Simulation summary

formula & symmetry & experiment & theory & remark & formation energy [eV per atom] \\
\hline
Ir$_2$MoZr$_3$ & Cmmm, orthorhombic & - & PBEsol & - & -0.63 \\
GaCdRhIr & F-43m, cubic & - & RPA@r2SCAN & - & -0.26 \\
W$_4$Nb & I4/mmm, tetragonal & - & HSE06 & doubtful: it includes the strain energy of another functional's geometry & -0.05 \\
GaB2NSb2 & P3m1 & - & r2SCAN & - & 0.15 \\
ordered Ba$_{0.5}$Sr$_{0.5}$PdSiGe$_2$ & Amm2, orthorhombic & - & r2SCAN & - & -0.55 \\
AlNiRuTi & F-43m, cubic & - & RPA@r2SCAN & doubtful: it includes the strain energy of another functional's geometry & -0.65 \\
ordered Cd$_{0.75}$Zn$_{0.25}$Se$_{0.25}$Te$_{0.75}$ & R3m, rhombohedral & - & PET-OMAD-S (machine-learned potential) & - & -0.42 \\
Al$_2$Ir$_2$La & I4/mmm, tetragonal & - & r2SCAN & - & -0.91 \\
WRuCo2 & I-4m2 & - & r2SCAN & - & 0.10 \\
CdZn3Se2Te2 & R3m & - & HSE06 & - & -0.67 \\
GaCu$_3$S$_4$ & I-42m, tetragonal & - & r2SCAN & - & -0.53 \\
Ge$_3$Si$_2$C & P3m1, trigonal & - & SG4 & - & 0.34 \\
CaGeP$_2$ & I-42d, tetragonal & - & optB88-vdW & doubtful: it includes the strain energy of another functional's geometry & -0.58 \\
AgLaSrSSe$_2$ & Cmcm, orthorhombic & - & r2SCAN+D3(BJ)-ATM & - & -1.87 \\
ordered Sn$_{0.9}$Si$_{0.1}$ & R3m, rhombohedral & - & HSE06 & - & 0.06 \\
ScYN$_2$ & Pmmn, orthorhombic & - & rSCAN & doubtful: it includes the strain energy of another functional's geometry & -2.07 \\
NbVC$_2$ & Pmm2, orthorhombic & - & RPA@r2SCAN & - & -0.10 \\
Ca$_4$RbP$_2$As & P4/mmm, tetragonal & - & MS1 & - & -0.93 \\
Al$_2$SbBi & I-42d, tetragonal & - & HSE06 & - & -0.16 \\
PbInScCl$_6$ & P312, trigonal & - & HSE06 & - & -1.66 \\
TiO2 & C2/m & TiO2 (phase not stated): formation enthalpy = -944.7 kJ/mol (298 K) & PBEsol & doubtful: two programs disagree under PBEsol & -3.09 \\
Pt2AgAu5 & I4/mmm & - & PBEsol & - & 0.01 \\
GaAsSSe3 & P1 & - & PBEsol & - & -0.20 \\
La$_2$Ba$_2$O$_5$ & C2/m, monoclinic & - & PBEsol & - & -3.07 \\